MnFe₃In₄ (P4/mmm, tetragonal) was studied in DFT-LDA (remark: doubtful: it relaxed to a cell whose proportions differ from the given one's by over 8%), where its lowest optical phonon at the zone centre (negative if imaginary) equals 74.89 cm⁻¹. Within r2SCAN meta-GGA, MnPt₇ (I4/mmm, tetragonal) (uniaxial strain ε = +0.75% along [001]) is found to have a magnetic moment of 0.0 μB per atom. Within BEEF-vdW, Au₇Ag₂ (P3̄1m, trigonal) is found to have a formation energy of 0.0 eV per atom. Ti7Ni6 (R-3m) was studied in r2SCAN meta-GGA, where its volume equals 13 Å³ per atom. Mg2ZrCu (I4/mmm) was studied in r2SCAN meta-GGA, where its lattice constant a equals 4.450 Å, its lattice constant c equals 15.42 Å, its density equals 4.424 g/cm³ and its mean distance to the nearest neighbour equals 2.828 Å. Within DFT (PBEsol), La₄Cu₄As₃P (Imm2, orthorhombic) is found to have a density of states within about 0.4 eV of the Fermi level of 0.622 states/eV per atom. LaCsSe₂ (R3̄m, rhombohedral) was studied in PET-OMat-S (machine-learned potential), where its shear modulus (Hill average) equals 17.91 GPa, its Young's modulus (Hill average) equals 44.94 GPa, its elastic constant C11 equals 57.74 GPa, its elastic constant C12 equals 18.19 GPa, its elastic constant C13 equals 17.46 GPa and its elastic constant C33 equals 52.89 GPa. GaAl₄P₄As (I4̄, tetragonal) was studied in MACE-MPA-0 (machine-learned potential), where its formation energy equals -0.6 eV per atom. Within r2SCAN+D3(BJ), HfZrSnS₆ (R3̄, rhombohedral) is found to have a calculated band gap of 0.8 eV. Within DFT (PBEsol), Ti5Nb (Amm2) (-2% uniaxial strain along [001]) is found to have a calculated band gap of 0.0 eV. Within r2SCAN meta-GGA, Hf₂SiGeO₈ (I4̄m2, tetragonal) is found to have a lattice constant a of 6.607 Å, a lattice constant c of 6.108 Å, a density of 7.295 g/cm³ and a mean distance to the nearest neighbour of 1.754 Å. Ru₄CuAl₅ (P4/mmm, tetragonal) (uniaxial strain ε = +3% along [100]) was studied in BLYP, where its density of states within about 0.2 eV of the Fermi level equals 0.577 states/eV per atom.